Computed values

crystal; space group; theory; remark; result
Zr16ScSi7; I422; r²SCAN; -; "shear modulus 73 GPa; Young modulus 183 GPa"
(131) CuPrGe2 surface; Cmcm; r²SCAN; on (131), N next to Pr, H to Ge and Pr; "NH3 dissociation barrier relative to the adsorbed molecule at the r2SCAN level 1.42 eV; DFT-r2SCAN reaction barrier for NH3 dissociation starting from the free molecule and clean surface 0.52 eV; NH3 dissociation TS energy (r2SCAN) 0.516 eV"
(110) Pt5TaTi2 surface; Ibam; r²SCAN; -; surface energy per unit area 2.24 J/m^2
AlInO2; R-3m; r²SCAN; -; heat of formation -2.40 eV per atom